a free-standing (100) film of 6 cation layers cut from polar orthorhombic (Pca21) ZrO2 (polar axis c, with 2 H2O taken up on each face per 26 Å² cell) was studied in r2SCAN+rVV10 (remark: not checked against measurements), where its average metal–H2O bond length of surface μ_1-H2O equals 2.35 Å and its mean Bader charge q_B of surface H2O ligands bound to 1 metal centre equals 0.01 e.